Computed values

## Hf<sub>4</sub>Pt<sub>2</sub>NiPdGe<sub>4</sub> (Cm)
DFT-PBEsol results
average volume per atom: 18.2 Å3/atom

## Sc<sub>3</sub>HfC<sub>2</sub>Sb<sub>2</sub> (P3m1), zirconium at the scandium position (site 2 of 3), 1 in 12
DFT-HSE06 results
density of states within about 0.4 eV of the Fermi energy: 0.385 states/eV per atom

## Hf<sub>6</sub>BGe<sub>2</sub> (P31m), neutral vacant hafnium site (14-fold site), 27-atom cell, from the pure elements
PET-OMat-S (machine-learned potential) results
defect formation energy: 3.01 eV

## AuCrTe<sub>2</sub>(10-10) slab (R-3m), 6.8 Å film
DFT-r2SCAN results
density of states within about 0.2 eV of the Fermi energy: 0.393 states/eV per atom
spin polarization around the Fermi energy: 71.37 %
maximum site-projected spin moment: 3.812 μB

## Ru<sub>5</sub>Rh<sub>2</sub>Al<sub>7</sub> (P2/m), silicon at the aluminum position (site 3 of 4), 1 in 14
DFT (LDA) results
density of states within about 0.4 eV of the Fermi energy: 0.565 states/eV per atom

## K2SBr6 (Fm-3m)
DFT-PBEsol results
K<sub>0</sub>: 16 GPa

## Sc<sub>2</sub>ZrGaN (P4/mmm)
optB86b-vdW results
density of states within about 0.4 eV of the Fermi energy: 0.524 states/eV per atom

## Sc<sub>4</sub>GeS<sub>3</sub>, (100)-cut slab, about 8 Å thick, with Ce for the outermost Sc
DFT-PBEsol results
remark: doubtful
net magnetic moment μ: 0.07 μB per atom